Calculated properties

ωB97M-V with measured sublimation enthalpies run on reaction Ru(EtCp)2(g) + 31/3 O3(g) → Ru(s) + 14 CO2(g) + 6 H2(g) + 3 H2O(g) (remark: this method missed its lab check) finished: change in enthalpy on reaction, ΔH, at 298 K = -83.83 eV
ωB97M(2) with measured sublimation enthalpies run on reaction Ni(tmeda)Cl2(g) + 2/7 O2(g) → Ni(s) + 6/7 tmeda(g) + 2/7 HCN(g) + 4/7 CO(g) + 2 HCl(g), tmeda: tetramethylethylenediamine (remark: the same calculation in ωB97M-V missed its lab check) finished: change in enthalpy on reaction, ΔH, at 298 K = 1.27 eV
ωB97M-V with measured sublimation enthalpies run on the reaction WCl6(g) + 3/2 N2H4(g) → W(s) + 3/2 N2(g) + 6 HCl(g) (remark: this method missed its lab check) finished: change in enthalpy on reaction, ΔH, at 298 K = -1.66 eV
ωB97M-V with measured sublimation enthalpies run on reaction MoH2Cp2(g) + 9 O2(g) → Mo(s) + 8 CO2(g) + 2 CO(g) + 6 H2(g) (remark: this method missed its lab check) finished: change in enthalpy on reaction, ΔH, at 298 K = -37.01 eV
ωB97M-V with measured sublimation enthalpies run on reaction Ir(CH2CHCH2)3(g) → Ir(s) + CH2CCH2(g) + 3 C2H2(g) + 5/2 H2(g) (remark: this method missed its lab check) finished: change in enthalpy on reaction, ΔH, at 298 K = 6.75 eV
ωB97M(2) with measured sublimation enthalpies and rev-vdW-DF2's formation energy of the solid run on net deposition reaction 5Ti(CH₃)Cl₃(g) + 11Si₂H₆(g) = Ti₅Si₃(s) + 15SiH₃Cl(g) + 4SiH₄(g) + 5CH₄(g) (remark: the same calculation in ωB97M-V missed its lab check) finished: change in enthalpy on reaction, ΔH, at 298 K = -8.19 eV